crystal	case	method	remark	result
reaction Ru(chd)(CO)3* → Ru(CO)3* + chd* on Ru(10-11)	chd: 1,3-cyclohexadiene	harmonic transition-state theory on optB88-vdW//rev-vdW-DF2	the same calculation in rev-vdW-DF2 missed its lab check on barriers; the saddle has no imaginary mode on a rigid slab; the barrier may be too low, as DFT didn't follow the whole path; an earlier saddle may be higher	lg(k_fwd/s⁻¹) at 200 °C 10.5; lg(k_fwd/s⁻¹) at 300 °C 10.9; lg(k_fwd/s⁻¹) at 400 °C 11.1; reactive sticking coefficient at 300 °C (log10) 0.0
loss of one H atom from adsorbed NH₃ to the Mo(110) surface, leaving NH₂* and H*, at a (CH₃)₃CN precoverage of 1.7 per nm²	surface cell area 1.75 nm²	harmonic transition-state theory on rev-vdW-DF2	this method missed its lab check on clean surfaces' barriers	lg(k_fwd/s⁻¹) at 200 °C 6.6; lg(k_fwd/s⁻¹) at 300 °C 7.6; lg(k_fwd/s⁻¹) at 400 °C 8.3; log10 k_b (s⁻¹ per site, unit coverages) at 300 °C -1.2